Computed values

Within r²SCAN, a Ga atom (bonded to 5 O; 3.99 Å from the defect) at an O vacancy holding one H (charge -1; as H on metal; the missing O was bonded to 1 Ga and 2 Zn; nearest metals Ga at 1.7 Å, Zn at 1.9 Å, Zn at 2.1 Å, Ga at 3.2 Å and Ga at 3.6 Å) in amorphous InGaZnO4 (remark: such values missed their lab check; a learned potential made the glass; it may ionize in a larger cell; metals trap two of the electrons, and in HSE06 such forms are almost never as stable as charge +1) is found to have a quadrupole coupling C_Q of ⁷¹Ga of 22.4 MHz and a field-gradient asymmetry η of 0.64.
Within r²SCAN, a Ga atom (bonded to 6 O; 3.85 Å from the defect) at an O vacancy (charge 0; the missing O was bonded to 4 Ga; nearest metals Ga at 1.4 Å, Ga at 2.0 Å, Ga at 2.1 Å, Ga at 2.2 Å and Ga at 3.4 Å) in am-Ga$_2$O$_3$ (remark: such values missed their lab check; a learned potential made the glass) is found to have a quadrupole coupling C_Q of ⁷¹Ga of -10.7 MHz and a field-gradient asymmetry η of 0.85.
A Ga atom (bonded to 5 O; 3.48 Å from the defect) at an O vacancy holding two H (charge 0; as two H on metals; the missing O was bonded to 1 Ga and 3 Zn; nearest metals Ga at 1.8 Å, Zn at 2.0 Å, Zn at 2.2 Å, Zn at 2.2 Å and Ga at 3.0 Å) in amorphous In-Ga-Zn oxide (In:Ga:Zn = 1:3:2) was studied in HSE06 on r2SCAN geometries (remark: such values missed their lab check; a learned potential made the glass), where its quadrupole coupling C_Q of ⁷¹Ga equals -21.2 MHz.